{"formula": "H/Si(100)-(2×1) (1 ML, one H per dimer atom)", "case": "Sb atom (in C4H10O2Sb; bonded to 2 O, and to Si of the surface) of the adsorbed product of the step Si-H* + Sb(OEt)3 → Si-Sb(OEt)2* + EtOH, surface coverage 0.85 nm⁻²", "xc": "HSE06 ΔSCF on r2SCAN+rVV10 geometries", "remark": "not checked against measurements; the product may have lower forms; less sure, as electrons probably drifted into a level that the hole pulls down", "core-level Sb 3d5/2 binding-energy shift (relative to Sb bonded to 3 O in gaseous Sb(OEt)3) [eV]": -2.08}
{"formula": "α-cristobalite SiO2(101) with 4.9 single silanols per nm²", "case": "Sb atom (in C6H18ClSb2Si2; bonded to 2 Si and Sb) of the adsorbed product of the step O-SbCl2* + Sb(SiMe3)3 → O-SbCl(Sb(SiMe3)2)* + SiMe3Cl (earlier: SbCl3 binds at O-H and loses Cl as HCl), coverage 0.61 per nm²", "xc": "PBEsol ΔSCF on r2SCAN+rVV10 geometries", "remark": "not checked against measurements; the product may have lower forms; less sure, as electrons probably drifted into a level that the hole pulls down", "core-level Sb 3d5/2 binding-energy shift (relative to Sb bonded to 3 Si in gaseous Sb(SiMe3)3) [eV]": 0.28}